First-principles data

Compound & Symmetry & Case & Method & Result \\
\hline
Zn2Sr3Li2P4 & P-3m1, No. 164 & - & DFT (r2SCAN) & volume 21 Å³ per atom \\
henmilite (Ca2Cu[B(OH)4]2(OH)4) & P-1 & - & DFT (r2SCAN) & electron density of states mass 22 m_e; effective density of conduction states at 300 K 2.6e+21 per cm³; distance to the next conduction band of its spin 1.87 eV; hole density of states mass 20 m_e; effective density of valence states at 300 K 2.2e+21 per cm³; distance to the next valence band of its spin 0.88 eV \\
Ta3SiTe6 & Pnma, No. 62 & - & r2SCAN+rVV10 & electrons per atom (filled shells, Ta 5d) 4.1; band centre from the Fermi level (filled shells, Ta 5d) -2.44 eV; electrons per atom (filled shells, Si 3p) 2.7; electrons per atom (filled shells, Te 5s) 1.8; band centre from the Fermi level (filled shells, Te 5s) -11.30 eV; electrons per atom (filled shells, Te 5p) 4.2 \\
Al3IrZr3 & Cmcm, No. 63 & 193Ir Mössbauer spectrum & DFT (r2SCAN) & isomer shift against Ir metal (Ir) 0.98 mm/s \\
Al2Ni9Sb & P4/mmm, No. 123 & - & DFT (r2SCAN) & quadrupole coupling size (Sb) 79.0 MHz; highest NQR line (Sb) 23.7 MHz \\
Fe12Lu2P7 & P-6, No. 174 & - & DFT (r2SCAN) & electrons per atom (filled shells, Lu 5d) 2.6; electrons per atom (filled shells, Lu 4f) 14; band centre from the Fermi level (filled shells, Lu 4f) -4.82 eV; electrons per atom (filled shells, Fe 3d) 6.8; band centre from the Fermi level (filled shells, Fe 3d) -2.68 eV; electrons per atom (filled shells, P 3p) 3.8 \\
Rh7Tb4Sb6 & Im-3m, No. 229 & - & DFT (r2SCAN) & mean Bader basin volume (Tb) 16.1 Å³; mean Bader basin volume (Rh) 19.4 Å³; mean Bader basin volume (Sb) 22.4 Å³ \\
Sc8Ni2Ru & C2/m & - & DFT (r2SCAN) & states at the Fermi level per eV per atom of its element (Sc 3d) 1.05; states at the Fermi level per eV per atom of its element (Ni 3d) 0.44; states at the Fermi level per eV per atom of its element (Ru 4d) 0.16 \\
Rh10BP4 & R-3m & - & DFT (r2SCAN) & width of hyperbolic range 0.00 eV; mean interband ε2 from 800 to 2500 nm 36 \\
Sn2UPbS6 & R3, No. 146 & - & r2SCAN + SOC & valence spin splitting 22 meV; valence spin splitting coefficient α 0.18 eV Å; conduction spin splitting 56 meV; conduction spin splitting coefficient α 0.27 eV Å \\
In3PbTl3I8 & R-3m, No. 166 & - & r2SCAN+rVV10 & energy above hull 51 meV/atom; cohesive energy 2.58 eV/atom; density 5.53 g/cm³; formation energy with spin-orbit coupling -0.541 eV/atom \\
La6Ge2SeS3 & C2/m, No. 12 & - & r2SCAN+rVV10 & interband ε2 (3 eV) 6.0; interband ε2 (5 eV) 6.5 \\
Ni2Zn5 & P4/mbm & - & DFT (r2SCAN) & interband ε2 (3 eV) 24; interband ε2 (5 eV) 5.6 \\
Ti8MgS16 & P-3m1, No. 164 & - & r2SCAN+rVV10 & reflectance (450 nm) 26 %; reflectance (550 nm) 41 %; reflectance (633 nm) 38 %; reflectance (650 nm) 39 % \\
Nb2SrBaO6 & P4/mmm, No. 123 & - & DFT (r2SCAN) & absorption of a small sphere in water (400 to 700 nm) 10 μm²/μm³; absorption of a small sphere in water (700 to 1350 nm) 53 μm²/μm³ \\
Rb2K4Co2O5 & P42/mnm & - & hybrid DFT (HSE06) & sizes of the largest moments within atomic spheres (Co) 2.39 μB; sizes of the largest moments within atomic spheres (O) 0.16 μB \\